First-principles data

With PBEsol, we obtain for BaPtP (P213) (lattice fixed to that of BaPtAs) a ⟨d_NN⟩ of 2.666 angstrom and an average P-site bond length (3 nearest neighbors) of 2.416 angstrom.

With PBE, we obtain for 1T-platinum diselenide (P-3m1) (remark: doubtful) a density of electronic states g(E) within roughly 0.2 eV on either side of the Fermi level of 0.227 states/eV per atom and a mean magnitude of the group velocity on the Fermi surface of 3.919 10⁵ m/s.

With MACE-MPA-0 (machine-learned potential), we obtain for ordered Ta0.25Nb0.75C (Pmmm) an atomic volume of 11.4 A^3/atom.

Calculations on ordered WS0.5Se1.5 (P-3m1) (P-3m1 atomic arrangement with 5% mixed pairs) with PBE+D3(BJ) yield an atomic volume of 19.2 A^3/atom.

With LDA, we obtain for SrSbO3 (Pm-3m) an atomic volume of 14.4 A^3/atom.

Calculations on tungsten triselenide (WSe3) (P4/ncc) with PBEsol yield a calculated bandgap energy of 0.41 eV.

Calculations on ordered Sn0.5Si0.5O2 (Cc) (uniaxially strained by +2.4% along [010]) with rigid-ion Morse (force field) (remark: doubtful: it relaxed to a cell whose proportions differ from the given one's by over 8%) yield a total energy per atom referenced to zero strain of 2.171 meV atom⁻¹ and a uniaxial tensile stress (negative in compression) of 1.735 GPa.

With r2SCAN, we obtain for VCo2Si6 (P-3m1) an atomic volume of 13.4 A^3/atom.